Sc5S7 in C2/m by PBEsol → cell volume per atom 18.6 Å^3/atom
Co3Nb2Ge in P63/mmc by PBEsol → magnetization M 0.00 μ_B/atom
W2BaO6 in Cmcm by r2SCAN → magnetization M 0.00 μ_B/atom
Ca7Mg24InO32 in Fmmm by r2SCAN0 (remark: the magnetic order is undecided) → magnetization M 0.02 μ_B/atom
Nb3HfC4 in Pm-3m by LDA → calculated density 9.46 g cm⁻³, formation energy ΔE_cp relative to the most competing phases 12 meV atom⁻¹, electronic density of states at the Fermi level N(E_F) 0.32 per eV per atom
anti-CdI2-type Ti2O in P-3m1 by PBEsol → cell volume per atom 11.9 Å^3/atom
Nb5Ba5O17 in Immm by PBEsol → calculated density 6.11 g cm⁻³, formation energy ΔE_cp relative to the most competing phases 4 meV atom⁻¹, electronic density of states at the Fermi level N(E_F) 0.10 per eV per atom
SrMg8Cd7Te4Se12 in P1, (12-1) surface by r2SCAN → γ_surf 0.40 J/m2
Na2SiAs2 in Ibam, (010)-oriented surface by r2SCAN+rVV10 → semi-local DFT ionization potential (IP) 3.72 eV, semilocal EA 2.82 eV
MgTe in F-43m by a search for surface states (r2SCAN) → computed surface E_g with a semi-local functional 3.09 eV
Ti8GeO48C15 in P1 by DD-r2SCANH with spin-orbit coupling → computed band gap 4.91 eV
Bi4K5 in C2/m by r2SCAN+rVV10 → average energy of a set of vacancies 0.71 eV